{"compound": "orthorhombic molybdenum hemicarbide", "space_group": "Pbcn, #60", "system": "Cl at a vacancy trap on the Mo sublattice, Cl coordinated by 3 Mo and 4 C, host C displaced from the lattice sites", "method": "r2SCAN", "remark": "not checked against measurements; the lowest interstitial has a host atom off its site, which may take a high barrier to reach; in the undisturbed crystal it would dissolve less, bind to vacancies more strongly and perhaps move faster", "interstitial Cl–vacancy binding energy without zero-point correction (positive = attractive) [eV]": 4.01, "E_b of interstitial Cl to the vacancy (with ZPE, E_b > 0 for attraction) [eV]": 4.01}